DFT results

Calculations on Ge (germanium) (Fd-3m) (in biaxial tension in (110), equal strains in the plane, free along its normal) with r²SCAN yield a strain energy E_s at biaxial strain ε = 0.8% of 1.6 meV/atom, a strain energy E_s at biaxial strain ε = 2% of 9.5 meV/atom, a strain energy E_s at biaxial strain ε = 4% of 36.1 meV/atom, a strain energy E_s at biaxial strain ε = 6% of 76.7 meV/atom, a strain energy E_s at biaxial strain ε = 8% of 129.3 meV/atom and a strain energy E_s at biaxial strain ε = 10% of 191.2 meV/atom.
Calculations on GaN with 50% cation-site Sc doping in the layered-hexagonal (h-BN-type) phase, layers held planar (clamped to the wurtzite phase's (0001) plane at +2% biaxial strain, one quasi-random Ga24Sc24N48 cell) with r²SCAN+rVV10 (remark: not checked against measurements) yield a relative energy with respect to the wurtzite film of 90.1 meV per formula unit.
With r²SCAN, we obtain for an O atom (bonded to 2 In and 1 Zn; to 2 In and 2 Zn without the defect; 2.28 Å from the defect) at an O vacancy holding one H (charge +1; as H on metal; the missing O was bonded to 1 In, 1 Ga and 1 Zn; nearest metals Zn at 1.8 Å, Ga at 2.0 Å, In at 2.7 Å, Zn at 3.3 Å and Zn at 3.4 Å) in amorphous multicomponent oxide with In, Ga and Zn cations in a mole ratio of 5:1:6 (remark: not checked against measurements; a learned potential made the glass; without the cell's charged background, about 0.2 eV higher per unit of positive charge; with the core hole its sign may differ) a ΔE_B(O 1s, initial state) with respect to the pristine-film O average of -0.50 eV and an O 1s binding energy shift in the initial-state approximation, relative to the same atom without the defect of -0.01 eV.
With LAK on r²SCAN geometries, we obtain for a Ga atom (bonded to 4 O at 1.80 to 1.88 Å) in amorphous multicomponent oxide with In, Ga and Zn cations in a mole ratio of 2:2:1 (defect-free, quenched sample 7) (remark: such values missed their lab check; a learned potential made the glass) a ⁷¹Ga C_Q of -17.9 MHz.
With r²SCAN ΔSCF on r²SCAN+rVV10 geometries, we obtain for a surface N atom (bonded to 2 H and Si, and to Ti of the adsorbate; donating 2 H bonds to N; level with the adsorbate-free surface's top heavy atom) beside intact adsorbed TiBr4 on β-Si3N4(0001) with 6.0 NH2 and 6.0 NH per nm² (coverage 0.67 per nm²) (remark: its lab check passed, but had no case like this) a BE(N 1s) relative to E_vac of the surface prior to adsorption (single-line experimental calibration) of 402.68 eV, a N 1s binding energy shift relative to the substrate peak of 2.26 eV, a N 1s CLS in the initial-state approximation, relative to the substrate peak of 2.02 eV and a final-state relaxation term in BE(N 1s) − BE(substrate N 1s) of 0.24 eV.
Calculations on AlH3(a) → AlH2(a) + H(a) on Al3Sc(111)-Al/Sc with harmonic transition-state theory on rev-vdW-DF2 (remark: this method missed its lab check on barriers) yield a log10(k_1/s⁻¹), forward step, T = 200 °C of 13.0, a log10(k_1/s⁻¹), forward step, T = 300 °C of 13.0, a log10(k_1/s⁻¹), forward step, T = 400 °C of 13.0, a log10(k_rev/s⁻¹) at 300 °C, per site at unit coverages of 10.0 and a log₁₀ of the surface reaction probability per collision from the gas phase at 300 °C of 0.0.
Calculations on O vacancy near the amorphous Al2O3/amorphous In3GaZn2O8 interface (0.6 Å into the amorphous In3GaZn2O8 from interface 2, at a site bonded to 1 Al + 1 Ga + 1 In) with r²SCAN (remark: one site in one model; one charge is only metastable; the glass itself may hold the carrier; the same calculation in HSE06 missed its lab check) yield a thermodynamic transition level ε(+1/0) relative to the valence band maximum of amorphous In3GaZn2O8 of 1.42 eV.
With rev-vdW-DF2, we obtain for Co/Si-terminated CoSi(100) with adsorbed CH2C a Bader charge on the adsorbate (net) of -1.09 e, a work function change upon adsorption at one adsorbate per 1.17 nm² of -0.11 eV and a largest harmonic frequency of the adsorbed species of 3060 cm-1.
With r²SCAN ΔSCF on r²SCAN+rVV10 geometries, we obtain for an F atom (in F5W; bonded to W, and to Zr of the surface; F-W 2.08 Å, F-surface Zr 2.14 Å) of reacted WF6 (split into F5W (on O and Zr) and F (on Zr)) on bare monoclinic ZrO2(-111) (coverage 0.75 per nm²) (remark: its lab check passed, but had no case like this; other products may be lower) a BE(F 1s) relative to E_vac of the surface prior to adsorption (single-line experimental calibration) of 689.98 eV.
Calculations on interstitial Ga (Ga_i) in GaN (gallium nitride) (charge +2, spin 1/2, about C3v symmetry, nucleus: N with 5 Ga at 1.95 to 2.23 Å, 1.95 Å from the atom with the most spin, mean of 3 alike) with HSE06 yield an isotropic hyperfine parameter A_iso of ¹⁴N of 33.1 MHz, a ¹⁴N anisotropic hyperfine constant b (A∥ = a + 2b) of 3.36 MHz, a ¹⁴N quadrupole coupling constant e²qQ/h of 0.71 MHz, a quadrupole asymmetry parameter of 0.37, a net spin within the atom's Voronoi cell of 0.070 electrons and a s-projected spin magnetization within the atom's PAW sphere of 0.011 electrons.
With LAK on r²SCAN geometries, we obtain for an In atom (neighbours O at 2.09, 2.11, 2.17, 2.20 and 2.23 Å; nearest metal In at 3.06 Å; 4.45 Å from the defect) at an O vacancy (charge +1; the missing O was bonded to 2 In and 2 Zn; nearest metals Zn at 2.0 Å, In at 2.1 Å, In at 2.3 Å, Zn at 2.5 Å and In at 3.2 Å) in amorphous multicomponent oxide with In, Ga and Zn cations in a mole ratio of 1:1:2 (remark: a learned potential made the glass; this form is never the stable one in HSE06) a s-projected atomic spin population (PAW sphere) of 0.004 electrons, an atomic p spin population (PAW sphere) of 0.002 electrons and a net spin of d character in the atom's projector augmented-wave sphere of 0.000 electrons.
With B2GP-PLYP-D3(BJ)//ωB97X-D3(BJ), we obtain for the reaction W(CO)3(NH3)(g) + e⁻ → W(CO)2(NH3)⁻(g) + CO⁺(g) + e⁻ (remark: not checked against measurements) a 0 K thermochemical threshold energy of 16.21 eV.
Calculations on the reaction O-H* + HfCl4 → O-HfCl3* + HCl at a full inhibitor layer of butanethiol (bound by BuSH + OH* → C4H9S* + H2O; 5.2 per nm²), less one molecule per cell, on amorphous InGaZnO4 with 6.9×10¹⁴ OH/cm² (1.16 nm² cell, gas at 10 Pa) with transition-state theory on HSE06-D3(BJ)//r²SCAN+rVV10 (remark: not checked against measurements; from a constrained structure, not a true saddle; one patch of a glass that a learned potential made; the slab has a lower form; the true top may be higher; with estimated vibrations) yield an Arrhenius activation energy of the reaction from the adsorbed state at 250 °C of 0.66 eV, a log10[k(250 °C)/s⁻¹] for the adsorbed precursor state reacting of 6.8 and a log10 of the reaction probability at 250 °C of -2.1.
With LAK + Boltzmann transport with a constant mean free path, we obtain for PdTa2Se6 (C2/m) (r2SCAN structure, axes b < c < a) (remark: the same calculation in r2SCAN missed its lab check; without dispersion, so weakly bound layers or chains may lie too far apart; the mean Hall coefficient's sign depends on the scattering that is assumed; so anisotropic that a polycrystal's value can lie far from the mean; numerically unsure, as it hardly conducts in one direction) a direction-averaged ordinary low-field Hall coefficient R_H at 295 K (negative for electrons) of -72.3 ×10⁻¹⁰ m³/C.
Calculations on the gas-phase reaction B(NEtMe)3 → B(NEtMe)2 + NEtMe with a collision-limit estimate on ωB97M-V//PBE0-D3(BJ) (remark: not checked against measurements) yield an upper-limit estimate of log10(k_∞ / s⁻¹) at T = 200 °C of -29.3, an upper-limit estimate of log10(k_∞ / s⁻¹) at T = 300 °C of -20.5 and an upper-limit estimate of log10(k_∞ / s⁻¹) at T = 400 °C of -14.3.
Calculations on Ru on Al's site at the intrinsic stacking fault on (111) in Al (Fm-3m) (relative to its site in the bulk) with r²SCAN (VASP) (remark: not checked against measurements; the reference site may not be converged) yield a site energy ΔE in a hexagonal (ABA) stacking environment, 1.2 Å from the central plane of the planar defect of 0.079 eV, a site energy at 3.5 Å from the fault center (cubic stacking) of 0.126 eV, a site energy at 5.8 Å from the fault center (cubic stacking) of -0.077 eV and a site energy at 10.4 Å from the fault center (cubic stacking) of -0.045 eV.